K₅HF₄ (R3̄m)
functional: hybrid DFT (HSE06)
calculated VBM–CBM gap: 4.6 eV

RbFeGaF₆ (P312), +2.4% shear strain between [0001] and [1-100]
functional: DFT (PBEsol)
remark: doubtful: the cells may differ in a second way, such as a distortion that only some of them made, so their differences needn't come from the stated change
energy relative to the unstrained structure: 0.330 meV/atom

MoRu₃ (Pmm2), +1% uniaxial strain along [010]
functional: TASK
electronic density of states near the Fermi level (within about 0.2 eV): 0.856 states/eV per atom
average v_F: 4.970 10⁵ m/s

ordered HgGe₀.₅Si₀.₅As₂ (P1)
functional: PET-OMat-S (machine-learned potential)
enthalpy of formation: 0.1 eV per atom